{"formula": "tetragonal LiRe₂Al", "sg": "P4mm", "xc": "GGA-PBEsol", "density [g/cm³]": 12.25, "energy above competing phases [meV/atom]": 128, "states at Fermi level [per eV per atom]": 0.35}
{"formula": "monoclinic FeAl₅B₃As₈O₃₂(AsO₄)", "sg": "C2", "xc": "r²SCAN+U", "density [g/cm³]": 3.60, "energy above competing phases [meV/atom]": 25}
{"formula": "cubic Sr₂La₂Bi₃", "sg": "I2₁3", "xc": "r²SCAN+rVV10", "density [g/cm³]": 7.23, "energy above competing phases [meV/atom]": 30, "cohesive energy [eV/atom]": 4.01, "states at Fermi level [per eV per atom]": 0.54}
{"formula": "orthorhombic B₃As₂P", "sg": "Imm2", "xc": "r²SCAN", "density [g/cm³]": 4.55, "energy above competing phases [meV/atom]": 28, "cohesive energy [eV/atom]": 4.82}
{"formula": "rhombohedral Sc₃ZrC₂", "sg": "R-3m", "xc": "r²SCAN", "density [g/cm³]": 3.96, "energy above competing phases [meV/atom]": 37, "cohesive energy [eV/atom]": 6.10, "states at Fermi level [per eV per atom]": 0.67}
{"formula": "rhombohedral YThN₂", "sg": "R-3m", "xc": "r²SCAN+rVV10", "density [g/cm³]": 9.11, "energy above competing phases [meV/atom]": 31, "cohesive energy [eV/atom]": 6.96, "states at Fermi level [per eV per atom]": 0.26}
{"formula": "W2Pb", "sg": "I4/mmm", "xc": "r²SCAN", "density [g/cm³]": 15.50, "cohesive energy [eV/atom]": 5.87, "states at Fermi level [per eV per atom]": 0.444}
{"formula": "Ta2ReAu", "sg": "P4/nmm", "xc": "r²SCAN", "density [g/cm³]": 18.25, "energy above competing phases [meV/atom]": 58, "cohesive energy [eV/atom]": 6.91, "states at Fermi level [per eV per atom]": 0.41}
{"formula": "hexagonal RbHf₅N₆", "sg": "P6₃/mmc", "xc": "r²SCAN", "density [g/cm³]": 11.33, "energy above competing phases [meV/atom]": 35, "cohesive energy [eV/atom]": 6.81, "states at Fermi level [per eV per atom]": 0.22}
{"formula": "Ba5Ta4O15", "sg": "P-3m1", "xc": "r²SCAN", "density [g/cm³]": 7.93, "energy above competing phases [meV/atom]": -41, "cohesive energy [eV/atom]": 6.81}
{"formula": "C54 titanium digermanide", "xc": "r²SCAN", "density [g/cm³]": 6.76, "energy above competing phases [meV/atom]": 48, "cohesive energy [eV/atom]": 4.54, "states at Fermi level [per eV per atom]": 0.33, "expt.": "density = 6.69 g/cm³ (TiSi2 type, X-ray)"}
{"formula": "trigonal Gd₂RuO₆", "sg": "P-3", "xc": "r²SCAN", "density [g/cm³]": 7.86, "energy above competing phases [meV/atom]": 44, "cohesive energy [eV/atom]": 6.01, "states at Fermi level [per eV per atom]": 0.12}
{"formula": "cubic Sc₂CuAl", "sg": "Fm-3m", "xc": "r²SCAN", "density [g/cm³]": 4.06, "energy above competing phases [meV/atom]": 41, "cohesive energy [eV/atom]": 4.23, "states at Fermi level [per eV per atom]": 0.62}
{"formula": "tetragonal BaCu₉Ge₄", "sg": "I4/mcm", "xc": "r²SCAN", "density [g/cm³]": 8.08, "energy above competing phases [meV/atom]": -11, "cohesive energy [eV/atom]": 3.92, "states at Fermi level [per eV per atom]": 0.18}
{"formula": "triclinic InGa₃S₅", "sg": "P1", "xc": "r²SCAN+rVV10", "density [g/cm³]": 3.83, "energy above competing phases [meV/atom]": 25, "cohesive energy [eV/atom]": 3.78}
{"formula": "monoclinic YSc₅N₆", "sg": "C2/m", "xc": "r²SCAN", "density [g/cm³]": 4.61, "energy above competing phases [meV/atom]": 39, "cohesive energy [eV/atom]": 6.52}
{"formula": "L12 Fe₃Ga", "xc": "r²SCAN", "density [g/cm³]": 8.16, "energy above competing phases [meV/atom]": -26, "cohesive energy [eV/atom]": 4.33, "states at Fermi level [per eV per atom]": 0.39}
{"formula": "monoclinic indium niobate", "sg": "P2/c", "xc": "r²SCAN", "density [g/cm³]": 6.22, "energy above competing phases [meV/atom]": -54, "cohesive energy [eV/atom]": 5.88}
{"formula": "Ba2CuGa", "sg": "P63/mmc", "xc": "rev-vdW-DF2", "density [g/cm³]": 4.60, "energy above competing phases [meV/atom]": 21, "states at Fermi level [per eV per atom]": 0.71}
{"formula": "trigonal NiPdAlGe₂", "sg": "P3m1", "xc": "r²SCAN", "density [g/cm³]": 7.28, "energy above competing phases [meV/atom]": 252, "cohesive energy [eV/atom]": 4.24, "states at Fermi level [per eV per atom]": 0.63}
{"formula": "orthorhombic zirconium diarsenide", "sg": "Pnma", "xc": "r²SCAN", "density [g/cm³]": 6.95, "energy above competing phases [meV/atom]": -72, "cohesive energy [eV/atom]": 4.76, "states at Fermi level [per eV per atom]": 0.12}
{"formula": "tetragonal CsSc₂ZrTe₂", "sg": "P4/mmm", "xc": "GGA-PBEsol", "density [g/cm³]": 5.69, "states at Fermi level [per eV per atom]": 0.52}
{"formula": "orthorhombic Nb₃I₇", "sg": "Cmce", "xc": "r²SCAN+rVV10", "density [g/cm³]": 5.56, "energy above competing phases [meV/atom]": 16, "cohesive energy [eV/atom]": 3.67}
{"formula": "KZnSiO2(BO3)", "sg": "P212121", "xc": "r²SCAN", "density [g/cm³]": 2.85, "energy above competing phases [meV/atom]": 62, "cohesive energy [eV/atom]": 5.48}